Calculated properties

a-InGaZnO$_4$ at a low density of 5.24 g/cm³, O atom (neighbours Ga at 1.84 Å (which has 4 O), Zn at 1.88 Å (3 O), In at 2.15 Å (5 O); 2.98 Å from the defect) at an O vacancy (charge +2; the missing O was bonded to 1 In, 1 Ga and 1 Zn; nearest metals In at 2.2 Å, Zn at 2.2 Å, Ga at 2.8 Å, Zn at 3.1 Å and In at 3.5 Å), 1 eV broadening applied, energy calibrant: measured ZnO peak by r2SCAN with a full core hole (remark: such values missed their lab check; a learned potential made the glass; includes a lasting rearrangement of the glass) → photon energy at which the O K-edge absorption cross section first reaches 0.25 Mb 531.98 eV, intensity-weighted mean energy of the O K-edge absorption (528–548 eV) 538.55 eV, X-ray absorption peak energy E$_p$ (O K edge, 1st of 4 peaks) 533.3 eV, absorption peak position E$_{peak}$ at the O K edge (peak 2 of 4) 536.5 eV, energy of the 3rd of 4 peaks in the O K-edge XAS spectrum 542.0 eV, energy of the 4th of 4 peaks in the oxygen K-edge X-ray absorption spectrum 544.1 eV